Calculated properties

DFT-r2SCAN run on rhombohedral YGe₆Te₂ in No. 166 finished: magnetic moment = 0.0 μB per atom
DFT-r2SCAN run on tetragonal YGe in No. 141 (remark: the magnetic order is undecided) finished: magnetic moment = 0.1 μB per atom
DFT-r2SCAN run on rhombohedral Rh₂CuGa₄ in No. 160 finished: magnetic moment = 0.0 μB per atom
DFT-r2SCAN run on tetragonal ordered Mg₀.₅Cd₀.₅Te in No. 115 finished: magnetic moment = 0.0 μB per atom
DFT-r2SCAN run on cubic Mg₄Al₆O₁₂Se in No. 217 finished: magnetic moment = 0.0 μB per atom
DFT-r2SCAN run on orthorhombic BaTeO₄ in No. 60 finished: magnetic moment = 0.0 μB per atom
DFT-r2SCAN run on Hf4TaCu3Tl in Cmcm finished: magnetic moment = 0.0 μB per atom
DFT-r2SCAN run on trigonal Ti₂MnOs₃ in No. 164 finished: magnetic moment = 0.6 μB per atom
r2SCAN+rVV10 run on Na2TlSb in Fm-3m finished: magnetic moment = 0.0 μB per atom
r2SCANh run on triclinic Bi₁₂AuIn₁₉O₄₈ in No. 1 finished: magnetic moment = 0.0 μB per atom
r2SCAN+rVV10 run on defect chalcopyrite ZnGa₂Se₄ finished: magnetic moment = 0.0 μB per atom
r2SCAN+rVV10 run on Al5As3S3 in Pna21 finished: magnetic moment = 0.0 μB per atom
DFT-r2SCAN run on NaGaO2 in Pna21 finished: magnetic moment = 0.0 μB per atom
HSEsol run on tetragonal YMgReN₄ in No. 91 finished: magnetic moment = 0.0 μB per atom
DFT-r2SCAN run on monoclinic Sr₇AuTa₃₂O₈₈ in No. 5 (remark: the magnetic order is undecided) finished: magnetic moment = 0.0 μB per atom
DFT-r2SCAN run on Cs2CaZrTe4 in P2/m finished: magnetic moment = 0.0 μB per atom
DFT-r2SCAN run on MnB31N32 in P-43m (remark: the magnetic order is undecided) finished: magnetic moment = 0.1 μB per atom
r2SCAN+rVV10 run on trigonal Sc₇Sb₃Te₆ in No. 162 finished: magnetic moment = 0.0 μB per atom
DFT-r2SCAN run on Os5B6 in P63/mmc finished: magnetic moment = 0.0 μB per atom
DFT-PBEsol run on tetragonal Nb₂WB₂ in No. 127 finished: magnetic moment = 0.0 μB per atom
DFT-r2SCAN run on cubic Ca₃Mg₈Rh₄ in No. 225 finished: magnetic moment = 0.0 μB per atom
r2SCAN+rVV10 run on tetragonal Zn₄GeTe₅ in No. 82 finished: magnetic moment = 0.0 μB per atom
DFT-r2SCAN run on PdBi3 in Ccce finished: magnetic moment = 0.0 μB per atom
DFT-HSE06 run on AlIrTa2O8 in P2 finished: magnetic moment = 0.0 μB per atom